| Formula | Symmetry | System | Method | Remark | Result |
|---|---|---|---|---|---|
| cubic SnHfLaNaO6 | F-43m, #216 | - | LAK | doubtful | m_h* (harmonic average over directions) 1.422 mₑ |
| rock-salt BaO | Fm-3m | - | DFT-LDA | - | m_h* (harmonic average over directions) 0.916 mₑ |
| tetragonal PbSi4C5 | I-4, #82 | - | GLLB-SC | - | m_h* (harmonic average over directions) 0.535 mₑ |
| Sr2HfZrO6 | P4/m | - | DFT (PBEsol) | - | m_h* (harmonic average over directions) 1.218 mₑ |
| orthorhombic Zn2MgS3 | Imm2, #44 | - | DFT (PBEsol) | - | m_h* (harmonic average over directions) 0.447 mₑ |
| hexagonal ReCa3H7 | P6_3/mmc, #194 | - | DFT (PBEsol) | doubtful | m_h* (harmonic average over directions) 1.923 mₑ |
| monoclinic TiZr3O6Se2 | Pm, #6 | - | SCAN | doubtful | m_h* (harmonic average over directions) 0.611 mₑ |
| monoclinic LuLa3O6 | Cm, #8 | - | r2SCAN meta-GGA | doubtful | m_h* (harmonic average over directions) 2.752 mₑ |
| orthorhombic Cu2CsI3 | Cmcm, #63 | +2.25% biaxial strain parallel to (010) | r2SCAN meta-GGA | - | m_h* (harmonic average over directions) 1.640 mₑ |
| monoclinic Fe2ZnMgF10 | C2, #5 | - | optB88-vdW | not the ground state; doubtful | m_h* (harmonic average over directions) 5.927 mₑ |
| orthorhombic MoW2O9 | Cmmm, #65 | +2.4% biaxial strain parallel to (001) | DFT (PBEsol) | doubtful: the gap is so narrow that the bands may be inverted | m_h* (harmonic average over directions) 1.882 mₑ |
| tetragonal TiZrBa2O6 | P4/mmm, #123 | uniaxial [001] strain of +2% | r²SCAN+rVV10 | doubtful | m_h* (harmonic average over directions) 1.424 mₑ |
| tetragonal ZrGeO4 | I-4m2, #119 | at 8 GPa | DFT (PBE) | - | m_h* (harmonic average over directions) 4.358 mₑ |
| orthorhombic LiAgS | Cmcm, #63 | - | DFT-LDA | - | m_h* (harmonic average over directions) 0.868 mₑ; Voigt–Reuss–Hill shear modulus 9.62 GPa; Hill-averaged Young's modulus 25.55 GPa; Voigt-Reuss-Hill Poisson ratio ν_VRH 0.328; isotropic aggregate V_P 2.808 km s⁻¹ |
| triclinic Li3Te4TaO12 | P1, #1 | -1.5% biaxial strain parallel to (001) | DFT (PBE) | - | m_h* (harmonic average over directions) 2.774 mₑ; E_strained − E_unstrained 1.151 meV/atom; mean in-plane stress σ_∥ (positive = tensile) -0.649 GPa |
| monoclinic Al2InScN4 | P2/m, #10 | - | revPBE | doubtful | m_h* (harmonic average over directions) 0.558 mₑ |
| tetragonal AlGa2PAs2 | I-4m2, #119 | - | DFT (PBE) | - | m_h* (harmonic average over directions) 0.181 mₑ |
| Mg3Zn2O5 | R-3m | +1.5% uniaxial strain along [0001] | DFT-LDA | - | m_h* (harmonic average over directions) 1.152 mₑ |
| monoclinic ordered Sb2S1.5Se1.5 | P2_1/m, #11 | +1% equibiaxial strain in (001), other strain components zero | PBE+D3(BJ) | - | m_h* (harmonic average over directions) 0.546 mₑ; E_strained − E_unstrained 1.461 meV/atom; mean in-plane stress σ_∥ (positive = tensile) 0.956 GPa |
| rhombohedral SnMnCl6 | R3, #146 | - | rev-vdW-DF2 | doubtful | m_h* (harmonic average over directions) 6.401 mₑ |
| rhombohedral ordered GaP0.25As0.75 | R3m, #160 | uniaxial [0001] strain of -4.5% | PW91 | - | m_h* (harmonic average over directions) 0.169 mₑ |
| willemite-II Si3N4 | - | ε = +1.5% along [111], all other strain components zero | DFT (PBEsol) | doubtful | m_h* (harmonic average over directions) 1.308 mₑ |
| monoclinic ordered Sn0.2Si0.8 | Cm, #8 | - | DFT (PBE) | doubtful: the gap is so narrow that the bands may be inverted | m_h* (harmonic average over directions) 0.182 mₑ |
| cubic KBH4 | F-43m, #216 | - | r2SCAN meta-GGA | - | m_h* (harmonic average over directions) 1.550 mₑ |